Computed values

| Compound | System | Theory | Remark | Result |
|---|---|---|---|---|
| amorphous InGaZnO₄ quenched at 3 K/ps | O atom (bonded to 4 In; 3.39 Å from the defect) at an O vacancy (charge 0; the missing O was bonded to 1 In, 1 Ga and 1 Zn; nearest metals Ga at 1.5 Å, Zn at 1.8 Å, In at 1.8 Å, In at 3.4 Å and Zn at 3.4 Å) | HSE06 on r2SCAN geometries | such values missed their lab check; a learned potential made the glass; the sign means little, as η is near 1 | C_Q(¹⁷O) 1.90 MHz |
| amorphous In-Ga-Zn oxide (In:Ga:Zn = 1:1:4) | O atom (bonded to 3 In and 1 Zn; 3.76 Å from the defect) at interstitial H (charge -1; as a hydroxyl; nearest metals In at 2.4 Å, Zn at 2.5 Å, In at 2.6 Å, Zn at 2.6 Å and Ga at 3.5 Å) | r2SCAN meta-GGA | such values missed their lab check; a learned potential made the glass; it may ionize in a larger cell; metals trap two of the electrons, and in HSE06 such forms are almost never as stable as charge +1 | C_Q(¹⁷O) -2.57 MHz; η (EFG) 0.57 |
| amorphous In-Ga-Zn-O (In:Ga:Zn = 1:1:2) | O atom (bonded to 2 In and 2 Zn at 1.94 to 2.29 Å), melt-quench model no. 2, without defects | HSE06 on r2SCAN geometries | such values missed their lab check; a learned potential made the glass | C_Q(¹⁷O) 2.01 MHz |
| amorphous In-Ga-Zn-O (In:Ga:Zn = 3:1:2) | O atom (bonded to 1 In and 3 Zn; 3.71 Å from the defect) at an O vacancy (charge 0; the missing O was bonded to 2 In and 1 Ga; nearest metals Ga at 1.5 Å, In at 1.8 Å, In at 2.5 Å, Ga at 3.4 Å and Zn at 3.5 Å) | HSE06 on r2SCAN geometries | such values missed their lab check; a learned potential made the glass | C_Q(¹⁷O) 2.92 MHz |